| Crystal | Space group | System | Functional | Remark | Result |
|---|---|---|---|---|---|
| alpha-aluminium oxide | - | Ag interstitial, spin state with total moment 1 μB for defect charge +2 and 0 μB for defect charge +1 | r2SCAN | the same atoms are lower as another defect; such values missed their lab check | emission width at 0 K (electron capture at charge +2) 0.76 eV |
| monoclinic HfO2 | P21/c | Ba on Hf's site next to F on O's site, on the O site with 3 Hf neighbours at a mean 2.08 Å, net spin 1 μB at charge 0 and 0 μB at charge -1 | HSE06 | one charge is never the lowest (negative U); such values missed their lab check | emission width at 0 K (electron capture at charge 0) 0.55 eV |
| 4H-SiC | P63mc | vacancy of Si next to interstitial H, on the quasi-cubic site of Si, net spin 1 μB at charge -2 and 0 μB at charge -3 | DD-r²SCAN | such values missed their lab check | emission width at 0 K (hole capture at charge -3) 0.39 eV |
| silicon | - | complex formed by Au on a lattice site and a Mn interstitial, spin state with total moment 4 μB for defect charge 0 and 5 μB for defect charge -1 | HISS | such values missed their lab check | emission width at 0 K (electron capture at charge 0) 0.10 eV; emission width at 0 K (hole capture at charge -1) 0.11 eV |